Calculations on H₄P₃O₃Cl₇ (space group P1, triclinic) with r²SCAN+rVV10 yield a net spin moment of 0.0 μB/atom.
With r2SCAN meta-GGA, we obtain for NdThOs₃Si₃ (space group P4/nmm, tetragonal) (remark: 4f moments left out) a net spin moment of 0.0 μB/atom.